| Crystal | Functional | Remark | Result |
|---|---|---|---|
| vapor-phase oxidative addition (OA) step RhCl3 + CH3CH2I → Rh(C2H5)Cl3I | PBE0-D3(BJ)//ωB97X-D3(BJ) | the same calculation in ωB97M-V missed its lab check on activation energies; a ground state's spin is unsure; backside and radical paths weren't searched | activation enthalpy ΔH‡ at 298 K for the triplet pathway from isolated reactants 6.7 kJ mol⁻¹ |
| gas-phase reaction Si(CH3)4 + PH3 → CH3Si(CH3)2PH2 + CH4 | r2SCAN-D4//ωB97X-D3(BJ) | the same calculation in ωB97M-V missed its lab check on activation energies | enthalpic barrier at 298 K from infinitely separated reactants along the singlet reaction path 263.5 kJ mol⁻¹ |
| gas-phase abstraction Mo((CH3)3CN)2Cl2 + H → Mo((CH3)3CN)2Cl + HCl | r2SCAN-D4//ωB97X-D3(BJ) | the same calculation in ωB97M-V missed its lab check on activation energies; the saddle lies below the separated products | Δ‡H at 298 K (doublet PES, referenced to separated reactants) -23.0 kJ mol⁻¹ |
| gas-phase reaction GeCl2(NH2)2 + NH3 → GeCl(NH2)3 + HCl | CCSD(T)//ωB97X-D3(BJ) | the same calculation in ωB97M-V missed its lab check on activation energies; the saddle lies below the separated products; its basis overbinds saddles with such heavy atoms, so the barrier is probably too low | enthalpic barrier at 298 K from infinitely separated reactants along the singlet reaction path 20.0 kJ mol⁻¹ |